First-principles data

With r2SCAN, we obtain for a Zn atom (bonded to 4 O; 3.27 Å from the defect) at an O vacancy holding two H (charge 0; as two H on metals; the missing O was bonded to 1 Ga and 3 Zn; nearest metals Ga at 1.8 Å, Zn at 2.1 Å, Zn at 2.2 Å, Zn at 3.1 Å and Zn at 3.2 Å) in amorphous GaZnO_x (Ga/Zn = 1/2) (remark: not checked against measurements; a learned potential made the glass; includes a lasting rearrangement of the glass; with the core hole its sign may differ) a Zn 1s BE shift (initial state only) vs. mean Zn BE of the defect-free film of 0.34 eV and an initial-state Zn 1s core-level shift (CLS) from the same atom's binding energy in the pristine structure of 0.25 eV.
With r2SCAN, we obtain for a Zn atom (bonded to 4 O; 3.60 Å from the defect) at an O vacancy holding one H (charge -1; as H on metal; the missing O was bonded to 4 Zn; nearest metals Zn at 1.6 Å, Zn at 1.8 Å, Zn at 1.8 Å, Zn at 2.3 Å and Zn at 3.1 Å) in amorphous In-Ga-Zn oxide (In:Ga:Zn = 1:3:6) (remark: not checked against measurements; a learned potential made the glass; metals trap two of the electrons, and in HSE06 such forms are almost never as stable as charge +1; without the cell's charged background, about 0.2 eV higher per unit of positive charge; with the core hole its sign may differ) a Zn 1s BE shift (initial state only) vs. mean Zn BE of the defect-free film of -0.07 eV and an initial-state Zn 1s core-level shift (CLS) from the same atom's binding energy in the pristine structure of -0.07 eV.
With r2SCAN, we obtain for a Zn atom (bonded to 4 O; 2.96 Å from the defect) at an O vacancy holding one H (charge -1; as H on metal; the missing O was bonded to 4 Zn; nearest metals Zn at 1.6 Å, Zn at 1.7 Å, Zn at 1.7 Å, Zn at 2.2 Å and Zn at 3.5 Å) in amorphous GaZnO_x (Ga/Zn = 1/5) (remark: not checked against measurements; a learned potential made the glass; metals trap two of the electrons, and in HSE06 such forms are almost never as stable as charge +1; without the cell's charged background, about 0.2 eV higher per unit of positive charge; with the core hole its sign may differ) a Zn 1s BE shift (initial state only) vs. mean Zn BE of the defect-free film of -0.09 eV and an initial-state Zn 1s core-level shift (CLS) from the same atom's binding energy in the pristine structure of 0.00 eV.